With HISS, we obtain for the Ti(Hf)-Hᵢ complex in m-hafnium oxide (net spin 0 μB at charge +1 and 1 μB at charge 0, in a metastable form at charge +1) (remark: the host also self-traps holes; such values missed their lab check) an emission width at 0 K (hole capture at charge 0) of 0.58 eV.
Calculations on the gas-phase ligand exchange GeCl2(CH3)2 + Al(CH3)3 → GeCl(CH3)3 + Al(CH3)2Cl with ωB97M-V//ωB97X-D3(BJ) (remark: not checked against measurements) yield a reaction enthalpy at 298 K of -83.2 kJ/mol, a Gibbs energy of reaction at 100 °C and 1 bar of -83.5 kJ/mol, a Gibbs energy of reaction at 200 °C and 1 bar of -83.8 kJ/mol, a Gibbs energy of reaction at 300 °C and 1 bar of -84.1 kJ/mol and a Gibbs energy of reaction at 400 °C and 1 bar of -84.4 kJ/mol.
Calculations on the cleavage of the Al-O bond in Al(OH)₂(H₂O)-OSi(OH)₃ (a model cluster for Al silicate) by aqueous HF (3 further explicit waters, etchant at 1 mol/L, a path on which the metal first binds the new group) with ωB97M-V/SMD//B3LYP-D4 (remark: this method missed its lab check; the metal has fewer neighbors than in many solids, so may react far more easily than its film; the metal may hold too few waters; ωB97M-V's barriers on metals are below measured ones; forms with a further bridge, which can be much lower, were left out) yield a log10 of the Eyring rate per bond in s⁻¹ (25 °C, 1 mol/L of etchant) of 4.8.
With harmonic transition-state theory on optB88-vdW//rev-vdW-DF2, we obtain for N₂O(ads) → N₂(ads) + O(ads) on Rh(111) at a CH₂CHCH₂ precoverage of 3.0 nm⁻² (1.01 nm² cell) (remark: the same calculation in rev-vdW-DF2 missed its lab check on clean surfaces' barriers; no saddle was found on the path) a log10 of the backward rate constant in s⁻¹ (300 °C, per site at unit coverages) of -7.7 and a log10 of the reaction probability per collision from the gas (300 °C, if the layer doesn't block it) of 0.0.
With GGA-PBEsol, we obtain for the band of the rock of PH2 bonded to Si (one mode per cell) at the reacting site after the step PH3(g) → PH2* + H* (at the two atoms of one dimer (bare Si and bare Si)) on clean Si₀.₇₅Ge₀.₂₅(001)-(2×1) surface (2.4 nm² cell) (remark: not checked against measurements; the product may have lower forms; rough, from few k-points) an infrared intensity (per cell, summed over both in-plane directions) of 53 km/mol.
Calculations on a Rh(Ga) center in ZB gallium arsenide (net spin 1 μB at charge +1 and 2 μB at charge 0) with DD-r²SCAN (remark: the spin is unsure; such barriers missed their lab check, and real ones can be far lower) yield a Marcus capture barrier (electron capture at charge +1) of 1.31 eV and a Marcus capture barrier (hole capture at charge 0) of 0.16 eV.
Calculations on chlorine interstitial (Cl_i) in amorphous Ga-Zn oxide with Ga:Zn = 1:1 (mean over sites, Fermi level at the conduction band minimum, against ½Cl2) with DD-PBE0 (remark: a learned potential made the glass; not checked against measurements) yield a formation energy (charge -1) of -1.96 eV.
Calculations on a Ga vacancy near the interface of SiO2 on the polar faces of Al0.25Ga0.75N (5.8 Å into the Al0.25Ga0.75N from interface 1, the metal face, (0001), of Al0.25Ga0.75N against SiO2, at a site bonded to 4 N) with HSE (remark: one site in one model; a broken-symmetry spin state; this method missed its lab check) yield a vertical level above valence band of Al0.25Ga0.75N (charge 0 to -1) of 1.71 eV, a relaxation energy after the vertical transition (charge 0 to -1) of 0.65 eV, a vertical level above valence band of Al0.25Ga0.75N (charge -1 to 0) of 0.39 eV, a relaxation energy after the vertical transition (charge -1 to 0) of 0.68 eV and a mass-weighted displacement ΔQ between the charge states (0/-1) of 2.3 amu^½ Å.
With PBEsol ΔSCF on r²SCAN+rVV10 geometries, we obtain for a C atom (in a molecule with no bond to the surface; bonded to H, O and 2 C) of intact adsorbed iPrOH on amorphous Si₃N₄ slab terminated by NH₂ (4.3 nm⁻²) and NH (4.3 nm⁻²) (coverage 0.86 per nm²) (remark: not checked against measurements; one small patch, and a learned potential made the glass; the surface is metastable, as it has a lower form) a core-level C 1s binding-energy shift (relative to C bonded to H, O and 2 C in gaseous iPrOH) of -1.52 eV.
With r²SCAN, we obtain for the C(S)-V(W) complex in tungstenite (tungsten disulfide) in #194 (2H polytype, at the measured lattice, charge -2, C1 symmetry, atom: the defect's C, with 2 S and 2 W as neighbours) a single-atom (Einstein) wavenumber (stiffest axis, with all other atoms held) of 748 cm-1, a single-atom (Einstein) wavenumber (middle axis, with all other atoms held) of 684 cm-1 and a single-atom (Einstein) wavenumber (softest axis, with all other atoms held) of 511 cm-1.
Calculations on diffusion of interstitial nitrogen in cubic cobalt monosilicide in #198 (at the highest saddle for diffusion in three dimensions, N next to 3 Si and 3 Co) with r²SCAN (remark: rough, from a coarse k-mesh) yield a relaxation volume of 9.4 Å³.
Calculations on an S atom (bonded to H and C, and to Al of the surface; donating an H bond to O) of intact adsorbed EtSH on clean α-Al₂O₃(11̄02) (coverage 0.82 per nm²) with PBEsol ΔSCF on r²SCAN+rVV10 geometries (remark: not checked against measurements; at best metastable, as a reacted form is lower) yield a core-level S 2p3/2 binding-energy shift (relative to S bonded to H and C in gaseous EtSH) of -0.42 eV.
With HSE, we obtain for a Cu(Ge) center in zinc blende Ge₀.₅Si₀.₅ a distance from the Cu atom to its nearest neighbour, Si (charge 0) of 2.27 Å and a displacement of the Cu atom from the lattice site (charge 0) of 0.10 Å.
Calculations on the reaction Al(dmap)Cl2* → AlCl2* + dmap* on Al/Cu-terminated η2-CuAl(001) (axes b < c < a) (dmap: 1-dimethylamino-2-propoxide) with harmonic transition-state theory on r²SCAN+rVV10//rev-vdW-DF2 (remark: the same calculation in rev-vdW-DF2 missed its lab check on barriers; the surface itself rearranges; DFT didn't follow the whole path) yield a log10 of the forward rate constant in s⁻¹ (200 °C) of 0.4, a log10 of the forward rate constant in s⁻¹ (300 °C) of 2.7, a log10 of the forward rate constant in s⁻¹ (400 °C) of 4.2, a log10 of the backward rate constant in s⁻¹ (300 °C, per site at unit coverages) of 7.3 and a log10 of the reaction probability per collision from the gas (300 °C) of 0.0.
With HSE06 on r²SCAN+rVV10 geometries, we obtain for polar orthorhombic (Pca21) Hf0.5Zr0.5O2 with La on 12.5% of the cation sites and W on 6.25% of the cation sites (stress-free, one quasi-random Hf13Zr13La4W2O64 cell, uniform polarization reversal with oxygen crossing the cation planes, through Pbcm) (remark: not checked against measurements) a switching barrier of 182.6 meV per formula unit.
Calculations on an Ir(Al) center in w-aluminum nitride (charge -1, spin 3/2, about C3v symmetry, nucleus: Al with 4 N at 1.85 to 1.90 Å, 3.2 Å from the atom with the most spin, mean of 3 alike) with r²SCAN on HSE06 geometries yield a quadrupole coupling eQVzz/h of ²⁷Al of -2.80 MHz and a net spin on the atom (in its Voronoi cell) of 0.011 electrons.